Calculations on H2O adsorbed on a full inhibitor layer of 3-hexyne (bound by hexyne → C6H9* + ½ H2; 3.2 per nm²) on clean Ru(0001) surface (1.57 nm² cell) with r²SCAN+rVV10 yield a shortest distance from the molecule's O to the surface's Ru of 2.24 Å and an adsorbate net charge from Bader analysis of 0.00 e.